Within transition-state theory on rev-vdW-DF2//r2SCAN+rVV10 (no better than guessing on published processes), the initial uptake of tricarbonyl(trimethylenemethane)ruthenium after the inhibitor aniline (100 Pa; a full layer wherever it stays) on bare TiSi$_2$(001) (C54 phase) vs OH-terminated amorphous SiO$_2$ (4.1 groups/nm²) (precursor at 10 Pa) (remark: this method missed its lab check on sticking probabilities; first steps on ideal surfaces, not a film's selectivity; one patch of a glass that a learned potential made; the limits are for a further step that takes 1 s or no time; the reference surface relaxed to a lower form; the slab has a lower form; this approach missed its lab check on selectivity; uptake on TiSi2(001) is rough) is found to have a lower limit of lg(r_TiSi$_2$(001)/r_SiO$_2$) at 250 °C of -34.0, a lower limit of lg(r_TiSi$_2$(001)/r_SiO$_2$) at 350 °C of -28.6, a log10 of the TiSi$_2$(001)/SiO$_2$ uptake rate ratio, upper limit, at 250 °C of -31.6 and a log10 of the TiSi$_2$(001)/SiO$_2$ uptake rate ratio, upper limit, at 350 °C of -24.6.